The reaction [C4H10O2Si]H* + Ru(EtCp)2 → [C4H10O2Si]Ru(EtCp)* + EtCpH (Ru(EtCp)2 = bis(ethylcyclopentadienyl)ruthenium) at a full inhibitor layer of butyltrihydroxysilane (bound by Si(nBu)(OH)3 + H* → SiC4H11O2* + H2O; 2.8 per nm²), less one molecule per cell, on amorphous SiO2 with 4.1 OH per nm² (1.45 nm² cell, gas at 10 Pa) was studied in transition-state theory on ωB97M-V//r²SCAN+rVV10 (remark: not checked against measurements; an unconfirmed saddle; one patch of a glass that a learned potential made; the slab has a lower form; with estimated vibrations), where its Arrhenius activation energy referenced to the adsorbed state at 250 °C equals 2.37 eV, its lg(k_rev/s⁻¹), T = 250 °C equals 3.8 and its decadic logarithm of the reaction probability per incident molecule at 250 °C equals -20.1.
Bis(ethylcyclopentadienyl)ruthenium adsorbed on a full inhibitor layer of (dimethylamino)trimethylsilane (bound by SiMe3(NMe2) → SiC5H14N* + ½ H2; 2.0 per nm²), less one molecule per cell, on clean rhodium (111) surface (0.99 nm² cell) was studied in optB88-vdW//r²SCAN+rVV10 (remark: not checked against measurements; crowded by its periodic images; its electronic state is in doubt; r2SCAN+rVV10's magnetism here may be an artefact), where its molecular E_ads, negative for exothermic adsorption equals -1.23 eV.
The reaction N-H* + MoO2Cl2 → N-MoO2Cl* + HCl at a full inhibitor layer of butanethiol (bound by BuSH + NH2* → C4H9S* + NH3; 3.4 per nm²), less one molecule per cell, on Si(100)-2×1 fully covered by H–Si–Si–NH2 dimers with the same orientation along the row (1.18 nm² cell, gas at 10 Pa) was studied in transition-state theory on optB88-vdW//r²SCAN+rVV10 (remark: not checked against measurements; an unconfirmed saddle; with estimated vibrations), where its lg(r_net / s⁻¹) per site, competing pathways excluded, T = 250 °C equals -0.7, its lg(r_net / s⁻¹) per site, competing pathways excluded, T = 400 °C equals -0.6 and its lg(r_net / s⁻¹) per site, competing pathways excluded, T = 550 °C equals -0.7.
The reaction C6H18NSi2* → CH3* + C5H15NSi2* at a full inhibitor layer of hexamethyldisilazane (bound by SiMe3(NHSiMe3) → Si2C6H18N* + ½ H2; 1.7 per nm²) on TiN(100) (clean surface) (1.78 nm² cell) was studied in transition-state theory on optB88-vdW//r²SCAN+rVV10 (remark: r2SCAN+rVV10 missed its lab check on layers' densities and losses; an unconfirmed saddle; the products may lie far above their lowest places; the saddle may be that of another motion; with estimated vibrations), where its lg(k_rev/s⁻¹), T = 250 °C equals 6.2.
Within optB88-vdW//r²SCAN+rVV10, the reaction SiMe2Cl2 → SiC2H6Cl* + Cl* (SiMe2Cl2 = dichlorodimethylsilane) on clean copper (111) surface (0.88 nm² cell) (remark: not checked against measurements) is found to have an energy of the adsorbed products relative to the separated reactants of -0.75 eV.
Tetrakis(dimethylamido)hafnium adsorbed on clean ruthenium (10-10) surface (0.92 nm² cell) was studied in r²SCAN+rVV10 (remark: crowded by its periodic images; its electronic state is in doubt; r2SCAN+rVV10's magnetism here may be an artefact), where its shortest distance from the molecule's Hf to the surface's Ru equals 2.78 Å, its shortest distance from the molecule's N to the surface's Ru equals 2.14 Å, its largest Hf-N bond stretch on adsorption equals 11 % and its net Bader charge on the adsorbed molecule equals 0.06 e.
The reaction [C6H6N]* + HfCpCl3 → Cl* + [C6H6N]Hf(C5H5)Cl2 (HfCpCl3 = trichloro(cyclopentadienyl)hafnium) at a full inhibitor layer of aniline (bound by aniline + OH* → C6H6N* + H2O; 4.2 per nm²) on a-HfO2 slab with 6.7 surface OH per nm² (1.19 nm² cell, gas at 10 Pa) was studied in transition-state theory on r²SCAN+rVV10 (remark: not checked against measurements; one patch of a glass that a learned potential made; with estimated vibrations), where its lg(k_des/s⁻¹) for gaseous product desorption, T = 250 °C equals 12.6 and its decadic logarithm of the reaction probability per incident molecule at 250 °C equals -15.0.
Within transition-state theory on r²SCAN+rVV10, bis(tert-butylimido)bis(dimethylamido)molybdenum adsorbed on a full inhibitor layer of butanethiol (bound by BuSH → C4H9S* + ½ H2; 6.1 per nm²), less one molecule per cell, on clean tungsten (110) surface (1.48 nm² cell, gas at 10 Pa) (remark: not checked against measurements; the reference layer relaxed to a lower form; with estimated vibrations) is found to have a log10 of the equilibrium site occupancy (fraction of sites) by the intact molecule at 250 °C, neglecting reactions of -9.3.
The reaction Hf(NMe2)4 → C8H23HfN4* + H* (by C-H scission; Hf(NMe2)4 = tetrakis(dimethylamido)hafnium) at a full inhibitor layer of butanethiol (bound by BuSH → C4H9S* + ½ H2; 6.5 per nm²), less one molecule per cell, on NiAl(110) (clean surface) (0.92 nm² cell, gas at 10 Pa) was studied in transition-state theory on r²SCAN+rVV10 (remark: not checked against measurements; a lower path may exist; a surface atom is drawn up, over an unknown barrier; from a constrained structure, not a true saddle; the final products' energy is unknown; the reference layer relaxed to a lower form; with estimated vibrations), where its lg(r_net / s⁻¹) per site, competing pathways excluded, T = 150 °C equals -53.1, its lg(r_net / s⁻¹) per site, competing pathways excluded, T = 250 °C equals -44.3 and its lg(r_net / s⁻¹) per site, competing pathways excluded, T = 350 °C equals -38.2.
The reaction Hf(NMe2)4 → Hf(NMe2)3* + NMe2* (Hf(NMe2)4 = tetrakis(dimethylamido)hafnium) at a full inhibitor layer of aniline (bound by aniline → C6H6N* + ½ H2; 3.4 per nm²) on bare WC(0001), ending in W (0.88 nm² cell) was studied in rev-vdW-DF2//r²SCAN+rVV10 (remark: not checked against measurements; from a constrained structure, not a true saddle; the layer has a lower form), where its TS energy relative to separated reactants equals 5.80 eV and its ΔETS = ETS(with inhibitor) − ETS(without inhibitor), best site on each surface equals 8.42 eV.
Within transition-state theory on r²SCAN+rVV10, HfCl4 adsorbed on a full inhibitor layer of aniline (bound by aniline → C6H6N* + H*; 2.7 per nm²) on bare a-Al2O3 (1.11 nm² cell, gas at 10 Pa) (remark: not checked against measurements; one patch of a glass that a learned potential made; with estimated vibrations) is found to have a log10 of the equilibrium site occupancy (fraction of sites) by the intact molecule at 250 °C, neglecting reactions of -3.2.
Within transition-state theory on optB88-vdW//r²SCAN+rVV10, the reaction MoCl5 → MoCl4* + Cl* at a full inhibitor layer of (dimethylamino)dimethyl(octyl)silane (bound by SiMe2(nOct)(NMe2) → SiC12H28N* + ½ H2; 2.6 per nm²) on clean molybdenum (110) surface (1.54 nm² cell, gas at 10 Pa) (remark: not checked against measurements; a product has no bond to the surface, and might desorb; each molecule is taken to wait as the bound ion; from a constrained structure, not a true saddle; with estimated vibrations) is found to have a lg(k_rev/s⁻¹), T = 400 °C of -1.7.
The reaction Ru(EtCp)(dmpd) → Ru(EtCp)* + dmpd* (Ru(EtCp)(dmpd) = (2,4-dimethylpentadienyl)(ethylcyclopentadienyl)ruthenium) on bare C54-TiSi2(001) (1.57 nm² cell) was studied in RPBE//r²SCAN+rVV10 (remark: r2SCAN+rVV10 missed its lab check on barriers; a higher saddle may lie on the way; the saddle may be that of another motion; the slab has a lower form), where its TS energy relative to separated reactants equals 0.12 eV.
Within transition-state theory on ωB97M-V//r²SCAN+rVV10, tris(acetylacetonato)rhodium adsorbed on amorphous Si3N4 with 4.3 NH2 and 4.3 NH per nm² (2.33 nm² cell) (remark: not checked against measurements; one patch of a glass that a learned potential made; the slab has a lower form) is found to have an Arrhenius activation energy for molecular desorption (250 °C) of 1.08 eV, a log10 of the rate coefficient for molecular desorption in s⁻¹ at 150 °C of 6.4, a log10 of the rate coefficient for molecular desorption in s⁻¹ at 250 °C of 8.9, a log10 of the rate coefficient for molecular desorption in s⁻¹ at 350 °C of 10.6 and a log10 of the rate coefficient for molecular desorption in s⁻¹ at 450 °C of 11.7.
H2 adsorbed on amorphous WO3 with 4.1 OH per nm² (a model of tungsten's native oxide), carrying the product of O-H* + Mo(NtBu)2(NMe2)2 → O-Mo(NtBu)2(NMe2)* + HNMe2 (1.46 nm² cell) was studied in HSE06-D3(BJ)//r²SCAN+rVV10 (remark: not checked against measurements; one patch of a glass that a learned potential made; the precursor's own reaction is doubtful), where its molecular E_ads, negative for exothermic adsorption equals -0.07 eV.